Crystal	Symmetry	System	Theory	Remark	Result
Mo3MnInSnC2	P3m1	2/2 superlattice	DFT (PBEsol)	-	DOS spin polarization near EF -16.66 %; largest atomic spin magnetic moment 1.901 μB
GdErB3C2	Amm2	1/1 superlattice	DFT (PBEsol)	-	DOS spin polarization near EF -67.63 %; largest atomic spin magnetic moment 6.838 μB
KErO2	R-3m	-	DFT (PBEsol)	-	DOS spin polarization near EF -100 %; largest atomic spin magnetic moment 2.808 μB
Mn2Ga2Se5	-	sheet, two layers, parallel, Se over a deeper Se	DFT (r2SCAN)	doubtful	DOS spin polarization near EF 78.14 %
Mn4FeCoGe2	P-4m2	2 + 2 superlattice	optB86b-vdW	doubtful: the average over energy may be far from the value at the Fermi level itself, and can even change the other way	DOS spin polarization near EF 58.44 %
Ti3Pb	Pm-3n	-	r2SCAN+rVV10	-	DOS spin polarization near EF -1.96 %; largest atomic spin magnetic moment 0.914 μB
HfCrCu6	P4/mmm	1 + 1 superlattice	DFT (PBEsol)	-	DOS spin polarization near EF -4.02 %
HfTiCl6	P-31m	-	rev-vdW-DF2	doubtful: the k-mesh, or the interpolation on it, may be too coarse	DOS spin polarization near EF 49.52 %; largest atomic spin magnetic moment 0.503 μB
Co2Al2SiGe	P4mm	1/1 superlattice	DFT (r2SCAN)	-	DOS spin polarization near EF 28.80 %
TiWSi2O8	Imm2	1/1 superlattice	DFT (r2SCAN)	-	DOS spin polarization near EF 31.65 %
FeNi4Pt	Amm2	-	DFT (PBEsol)	-	DOS spin polarization near EF -46.67 %; largest atomic spin magnetic moment 2.840 μB
FePt4Pd3	I4/mmm	-	DFT (PBEsol)	-	DOS spin polarization near EF -13.67 %; largest atomic spin magnetic moment 3.210 μB
Hf4MnFe3	P4/mmm	-	DFT (PBEsol)	-	DOS spin polarization near EF -14.67 %; largest atomic spin magnetic moment 0.437 μB